Hf at the coincidence interface of Cu(111) with bcc Ta(110), one solute atom per 0.78 nm², matched at 14:10 surface cells, rotated by 10.2°, Ta strained by 3.1% and -2.7% by r2SCAN (remark: this method missed its lab check; an idealized interface, with no sites tried inside the Ta; the conductor would break within itself first) -> Rice-Wang change in work of separation per solute atom, solute on the Ta fracture surface (negative if embrittling) 0.99 eV, change in the Griffith work of interfacial separation due to the solute (solute on the Ta fracture surface) 0.20 J/m2
β-Si3N4(10-10) (NH2: 4.5 nm⁻², NH: 4.5 nm⁻²), etch step (*N)3Si(NH2) + HF(g) → (*N)3SiF + NH3(g) (HF replacing NH2), 1.32 nm² surface cell by rev-vdW-DF2//r2SCAN+rVV10 (remark: not checked against measurements) -> initial-state adsorption energy E_ad (negative for binding) -0.85 eV, overall reaction energy (isolated reactants to isolated products) -0.92 eV, net energy change from separated reactants to separated products at the best site located -1.03 eV, ΔE_rxn from isolated reactants to adsorbed products (before desorption) -1.32 eV, energy required to desorb the volatile reaction product 0.40 eV
IGZO (P2/m), S_O, cation-ordered structure, O site coordinated by 1 Ga + 3 In, average distance 2.15 Å, total magnetic moment 1 μB for q = +5 and 0 μB for q = +4, metastable configuration for q = +4 by HSE06 (remark: it has rearranged away from the named sites; one charge is never the lowest (negative U); an unsure charge correction) -> transition level ε(+5/+4) measured from the VBM 0.27 eV, transition level ε(+5/+4) measured down from the CBM 2.75 eV
a free-standing (011) film of 2 cation layers cut from polar orthorhombic (Pmn21) HfO2, indexed on a 3.4 × 5.1 × 3.8 Å cell, bare, faces named by its polarization as cut by HSE06 on r2SCAN+rVV10 geometries (remark: not checked against measurements) -> energy of the uncleaved crystal above the bulk monoclinic phase (space group P21/c) 135.6 meV per cation
O interstitial in 1:3:6 (In:Ga:Zn) amorphous In-Ga-Zn oxide, at a site where it rests at charge 0 as a peroxide ion, with O bonded to Ga at 1.93 Å, Ga at 1.95 Å, and O bonded to Zn at 1.97 Å, Zn at 2.05 Å by HISS (remark: a learned potential made the glass; not checked against measurements, and a related check on crystals missed; a single hole may be bound too weakly; one site in one model; includes a lasting rearrangement of the glass) -> transition level ε(0/-1) measured down from the CBM 1.64 eV, transition level ε(-1/-2) measured down from the CBM 1.67 eV, transition level ε(0/-1) measured from the VBM 2.13 eV, transition level ε(-1/-2) measured from the VBM 2.10 eV
cobalt disilicide (Fm-3m), diffusion of interstitial Ni by r2SCAN -> Bader atomic charge of nickel in the transition-state configuration -0.16 e, μ(Ni) at the transition state 0.0 μ_B, V_rel (saddle point) 10.0 Å^3, shortest Ni–Si separation in the transition-state geometry 2.41 Å, shortest Ni–Co separation in the transition-state geometry 2.55 Å
a-InGaZnO (In:Ga:Zn = 2:3:1), O atom (bonded to 1 In, 1 Ga and 1 Zn; 3.01 Å from the defect) at an O vacancy holding one H (charge -1; as H on metal; the missing O was bonded to 1 In, 2 Ga and 1 Zn; nearest metals Zn at 1.5 Å, Ga at 1.8 Å, Ga at 2.1 Å, Zn at 2.6 Å and In at 3.6 Å) by HSE06 on r2SCAN geometries (remark: such values missed their lab check; a learned potential made the glass; metals trap two of the electrons, and in HSE06 such forms are almost never as stable as charge +1; the sign means little, as η is near 1) -> ¹⁷O C_Q 4.62 MHz
gas-phase dissociative ionization e⁻ + B(OEt)3 → B(OEt)2⁺ + OEt + 2 e⁻ by ωB97M-V//ωB97X-D3(BJ) (remark: not checked against measurements; a structure keeps a stray imaginary mode) -> thermochemical threshold E_th(0 K) 11.36 eV
gas-phase reaction CHCCHCHCCH → CHCCCCCH + H2 by RPBE//PBE0-D3(BJ) (remark: not checked against measurements) -> molar reaction enthalpy at 298 K 128.1 kJ/mol
the reaction SiF2* → SiF* + F* on Si-terminated PtSi(011) (axes b < a < c) by r2SCAN+rVV10//rev-vdW-DF2 (remark: not checked against measurements) -> reaction energy with each species adsorbed separately -0.37 eV
the aqueous half-reaction [RuO(H2O)5]²⁺ + e⁻ ⇌ [Ru(OH)2(H2O)4]⁺ by LC-ωPBE-D3(BJ)/SMD//B3LYP-D4 with no outer waters and a literature proton hydration energy (remark: the same calculation in ωB97M-V/SMD missed its lab check; the method's mean absolute error on like measurements is 0.44 V) -> standard reduction potential vs. SHE 1.14 V
interstitial Ir in a-SiN:H with 20 at.% H, +2 charge state, Fermi level at the middle of the gap, averaged over supercells using the most stable site in each by PBEsol on r2SCAN geometries (remark: not checked against measurements; the glass is a bond-switching model; charge or spin leaves the guest in some cells; the glass settled further in some cells) -> dissolution energy relative to bulk Ir 3.88 eV, incorporation energy relative to an isolated Ir atom -4.50 eV